Simulation summary

| formula | space group | case | functional | result |
|---|---|---|---|---|
| LaY4Au5 | P4/mmm | (110) surface, 5.0 Å film | r2SCAN | density of states within about 0.2 eV of the Fermi energy 0.906 states/eV per atom |
| Au5Ba (10-10) surface | P6/mmm | 16.0 Å film | optPBE-vdW | density of states within about 0.2 eV of the Fermi energy 0.377 states/eV per atom |
| Ni5Si (010) surface | Cmmm | 5.1 Å film | r2SCAN | density of states within about 0.2 eV of the Fermi energy 0.773 states/eV per atom; spin polarization around the Fermi energy -56.33 %; maximum local spin moment 0.471 μ_B |
| Al2AuSc3 | - | (110)-oriented slab, about 10 Å thick | PBEsol | density of states within about 0.2 eV of the Fermi energy 0.897 states/eV per atom |